NH2/NH-terminated β-Si3N4(0001) (6.0 and 6.0 nm⁻², respectively), etch step (*N)2(*NH)Si(NH2) + HF(g) + MeOH(g) → (*N)2(*NH)SiF + CH3OH(g) + NH3(g) (HF replacing NH2, with MeOH as the proton's relay), simulation cell with a 1.50 nm² cross-section parallel to the surface | ωB97M-V//r2SCAN+rVV10 with a CCSD(T) cluster correction (remark: not checked against measurements; a proton is already shared or passed in the adsorbed state; other bonds change too) | co-adsorption energy of both molecules before reaction (negative if bound) -1.24 eV
α-quartz SiO2(10-10) at 7.6 vicinal silanol groups/nm², etch step (*O)3SiF + HF(g) + HF(g) → (*O)2SiF2 + *OH + HF(g) (HF breaking the Si-O back bond, with a second HF as the proton's relay), computational cell spanning 1.31 nm² in the surface plane | HSE06-D3(BJ)//r2SCAN+rVV10 with a CCSD(T) cluster correction (remark: not checked against measurements; the reference surface relaxed to a lower form) | co-adsorption energy of the two reactant molecules (negative if bound) -1.20 eV | overall reaction energy (isolated reactants to isolated products) 0.21 eV | ΔE_rxn from isolated reactants to adsorbed products (before desorption) -0.01 eV